## C2H6Cl5TaTe [Cmc21]
HSE06+D3(BJ) results
calculated smallest direct gap: 2.728 eV
hole mass (harmonic mean over directions): 1.704 m_e

## Nb2RuMo [P4/mmm]
HSE06 results
density of states within about 0.2 eV of the Fermi level: 0.264 states/eV per atom
mean Fermi velocity: 5.792 10⁵ m/s

## Rb2SbSeCl5 [I4mm]
PBEsol+U results
calculated smallest direct gap: 0.219 eV

## HfPt2SSe5 [P3m1]
r2SCAN results
remark: doubtful: it includes the strain energy of another functional's geometry
formation energy: -0.8 eV per atom

## Co6In5Al [Cmmm]
PBEsol results
remark: without LO-TO splitting
highest zone-center phonon frequency: 287 cm⁻¹

## BaRhCoSnSi [Imm2]
SevenNet-0 (machine-learned potential) results
formation energy: -0.6 eV per atom

## BaTiAs2 [Cmcm]
PBEsol results
formation energy: -1.0 eV per atom

## Rb2AgP [Cmcm]
r2SCAN results
formation energy: -0.4 eV per atom

## LiP3O8 [C2/m]
HSE06 results
remark: doubtful: it relaxed to a cell whose proportions differ from the given one's by over 8%
formation energy: -2.2 eV per atom

## VCu [P4/mmm]
r2SCAN results
formation energy: 0.1 eV per atom

## wurtzite-derived ZnSiN2, applied [100]–[010] shear of +5.4%
HSE06 results
calculated smallest direct gap: 5.040 eV
median energy of the optical transitions: 10.61 eV
energy relative to the unstrained cell: 12.86 meV/atom
shear stress: 7.395 GPa

## CePd2In [Fm-3m]
optPBE-vdW results
lowest optical phonon at the zone centre (negative if imaginary): 45.44 cm⁻¹

## CuGa4MnSe8 [R3m], (0001) biaxial strain, ε = +3%
r2SCAN results
calculated band gap: 0.0 eV

## SiPdGe [Pnma]
r2SCAN results
formation energy: -0.1 eV per atom

## Sb2AsS2 [C2/m]
rev-vdW-DF2 results
formation energy: -0.3 eV per atom

## Rb2NaBi [P63/mmc]
r2SCAN+D4 results
hole mass (harmonic mean over directions): 0.664 m_e

## RuCuAl4 [P4/mmm], (001) biaxial strain, ε = +0.75%
r2SCAN results
calculated band gap: 0.0 eV

## In3Ga2As5 [C2], on the lattice of In3Ga2P5
PBEsol results
calculated band gap: 0.6 eV

## Au2AgSn [R3m], keeping the Au2CuSn lattice
r2SCAN results
mean distance to the nearest neighbour: 2.681 Å
mean distance from the Ag site to its 7 nearest neighbours: 2.687 Å

## LaSbO4 [I41/a]
r2SCAN results
volume: 14 Å³ per atom

## Ag2MnSeO6 [R3]
r2SCAN results
largest spin moment on one atom: 2.807 μB
median energy of the optical transitions: 4.575 eV

## Mo15Co [Pm-3m]
EAM (force field) results
longitudinal speed of sound in a polycrystal: 6.299 km/s
transverse speed of sound in a polycrystal: 3.405 km/s
elastic Debye temperature: 454.1 K

## BaSrTi2O6 [R3m]
SevenNet-0 (machine-learned potential) results
formation energy: -3.2 eV per atom

## K3Mg2F7 [I4/mmm], (001) biaxial strain, ε = -2%
PET-OMAD-S (machine-learned potential) results
volume: 14 Å³ per atom

## FeCSi [C2/m]
PBEsol+DMFT results
remark: not the ground state
largest lasting moment of a d shell in the paramagnet: 0.367 μB
largest instantaneous moment of a d shell: 1.674 μB
mass enhancement of the quasiparticles: 1.605

## CoPb2 [Fddd]
r2SCAN results
net magnetic moment: 0.5 μB per atom

## KCaSbBr2Cl4 [C2]
HSE06 results
density: 2.688 g/cm³
mean distance to the nearest neighbour: 2.767 Å
lattice constant a: 7.203 Å
lattice constant b: 12.34 Å
lattice constant c: 6.993 Å
β of the conventional cell: 92.86 °

## CuAu-ordered CuAlS2
r2SCAN results
lattice constant a: 3.706 Å
lattice constant c: 5.323 Å
density: 3.512 g/cm³
mean distance to the nearest neighbour: 2.276 Å
experiment: CuAlS2 (chalcopyrite, I-42d): density = 3.47 g/cm³

## SnPtO4 [Cmmm], +1.5% biaxial strain in the (100) plane, other dimensions held
HSE06 results
calculated band gap: 1.3 eV

## Nb2MoNi [P4/mmm]
r2SCAN results
formation energy: -0.1 eV per atom

## Hf2Zr2C3O [R-3m], at 15 GPa
TM results
density of states within about 0.2 eV of the Fermi level: 0.278 states/eV per atom

## wolframite InTaO4 [P2/c]
HSE06 results
mean electron effective mass: 0.98 electron masses